Computed values

formula  symmetry  case  method  result
monoclinic Hf-Fe-Ga compound Hf$_3$Fe$_8$Ga  Cm  neutral Ga-on-Fe antisite defect (site 4 of 4), 36-atom simulation cell  DFT-r2SCAN  DOS within ~0.4 eV of E$_F$ 0.560 states/eV per atom; spin polarisation of the electronic states near the Fermi level -19.22 %; M$_{tot}$ per cell 44.39 μB; largest local spin magnetic moment μ$_{spin}$ 2.455 μB
chalcopyrite CuBS$_2$  -  Hg dopant on a B site, 1-in-10 replacement  DFT-r2SCAN  lattice parameter a 5.026 angstrom; c-axis lattice parameter 9.327 angstrom; average of the 4 shortest interatomic distances from the doping site 2.430 angstrom; ΔV/V (per-atom volumes) 4.764 %